DFT results

* Ti2GeSi3 [Pmmn], antimony dissolved at low concentration: r2SCAN (remark: it replaces Si; with a chemical potential of -0.05 eV for the replaced atom) heat of solution ΔH_sol from the pure element 1.39 eV
* hexagonal Sb2Te [P-3m1], indium dissolved at low concentration: r²SCAN+rVV10 (remark: it replaces Sb; with a chemical potential of 0.0 eV for the replaced atom) heat of solution ΔH_sol from the pure element -0.63 eV
* BiTi8O7 [Cmmm], dilute Cu solute: r2SCAN (remark: it replaces Bi; with a chemical potential of -0.05 eV for the replaced atom) heat of solution ΔH_sol from the pure element -0.80 eV
* Ni-Pt compound NiPt3 [P4/mmm], aluminum dissolved at low concentration: r2SCAN (remark: it replaces Ni; with a chemical potential of -0.31 eV for the replaced atom) heat of solution ΔH_sol from the pure element -2.72 eV
* hexagonal Pd2Ge [P-62m], dilute Rh solute: r2SCAN (remark: it replaces Pd; with a chemical potential of -0.73 eV for the replaced atom) heat of solution ΔH_sol from the pure element -0.69 eV
* chromium germanide (Cr5Ge3) [I4/mcm], indium dissolved at low concentration: r2SCAN (remark: it replaces Ge; with a chemical potential of -0.03 eV for the replaced atom) heat of solution ΔH_sol from the pure element 0.65 eV
* nickel palladium telluride (NiPd2Te2) [Ibam], selenium dissolved at low concentration: r2SCAN (remark: it replaces Te; with a chemical potential of -0.4 eV for the replaced atom) heat of solution ΔH_sol from the pure element -0.35 eV
* Dy-Ni-Ga compound DyNi2Ga3 [P6/mmm], silicon dissolved at low concentration: r2SCAN (remark: it replaces Ga; with a chemical potential of -0.51 eV for the replaced atom) heat of solution ΔH_sol from the pure element -0.60 eV
* WC-type molybdenum mononitride, dilute vanadium on the Mo site: r2SCAN (remark: with a chemical potential of 0.0 eV for the replaced atom) heat of solution ΔH_sol from the pure element -2.02 eV
* Cu-Sn compound Cu3Sn [P63/mmc], aluminum dissolved at low concentration: r2SCAN (remark: it replaces Sn; with a chemical potential of 0.0 eV for the replaced atom) heat of solution ΔH_sol from the pure element -0.69 eV
* C49-titanium disilicide, arsenic dissolved at low concentration: r2SCAN (remark: it replaces Si; with a chemical potential of -0.05 eV for the replaced atom) heat of solution ΔH_sol from the pure element 0.46 eV
* niobium selenide (Nb5Se4) [I4/m], strontium dissolved at low concentration: r2SCAN (remark: it replaces Se; with a chemical potential of -1.76 eV for the replaced atom) heat of solution ΔH_sol from the pure element 0.48 eV
* CsCl-type TaW, gallium dissolved at low concentration: r2SCAN (remark: it replaces W; with a chemical potential of -0.18 eV for the replaced atom) heat of solution ΔH_sol from the pure element -0.34 eV
* D019 Mn3Ga [P63/mmc], dilute Sn solute: r2SCAN (remark: it replaces Ga; with a chemical potential of -0.61 eV for the replaced atom) heat of solution ΔH_sol from the pure element 0.02 eV
* tetragonal pentamolybdenum trisilicide [I4/mcm], silver dissolved at low concentration: r2SCAN (remark: it replaces Mo; with a chemical potential of -0.31 eV for the replaced atom) heat of solution ΔH_sol from the pure element 1.92 eV
* NbN (niobium nitride) [Fm-3m], aluminum dissolved at low concentration: r2SCAN (remark: it replaces Nb; with a chemical potential of -0.69 eV for the replaced atom) heat of solution ΔH_sol from the pure element -1.18 eV